Crystal, Symmetry, Theory, Remark, Result
α-W(110) with a trigonal titanium diselenide (0001) overlayer, -, r2SCAN+rVV10, -, work of interfacial separation 1.82 J/m^2; minimum atom–atom distance between film and substrate 2.52 angstrom; Φ(film) − Φ(substrate) 0.597 eV
La2C3N6, C2/c, G0W0 with spin-orbit coupling, -, calculated bandgap 5.04 eV
"Fm-3m LaSe(100) on I4/mmm BaO2(110), fit 2", -, r2SCAN+rVV10, -, minimum atom–atom distance between film and substrate 2.18 angstrom; interface dipole Δ 1.51 eV
1L-MoTeS/1L-W0.75Mo0.25Te2, -, HSE06 with r2SCAN's spin-orbit shift, "unreliable, as it has next to no gap", calculated band gap E_g of the bottom layer 1.22 eV; calculated band gap E_g of the top layer 1.49 eV